Simulation summary

formula  symmetry  method  theoretical E_gap [eV]
TaTi2NbAl4  I4/mmm  DFT-PBEsol  0.0